DFT results

At the LAK on r2SCAN geometries level, an O atom (bonded to 2 Ga and 1 Zn; 3.23 Å from the defect) at an O vacancy (charge 0; the missing O was bonded to 1 In, 1 Ga and 2 Zn; nearest metals Ga at 1.5 Å, Zn at 1.5 Å, Zn at 2.3 Å, In at 2.7 Å and Ga at 3.4 Å) in In-Ga-Zn oxide (amorphous, 1:3:2 metal atomic ratio) (remark: such values missed their lab check; a learned potential made the glass) shows a ¹⁷O quadrupolar coupling constant C_Q of 4.13 MHz. According to r2SCAN with semicore states, an O atom (bonded to 4 Zn at 1.87 to 2.02 Å) in a-InGaZnO<sub>4</sub> at a low density of 5.53 g/cm³ (pristine, quenched model 5) (remark: such values missed their lab check; a learned potential made the glass) has a ¹⁷O quadrupolar coupling constant C_Q of 2.15 MHz.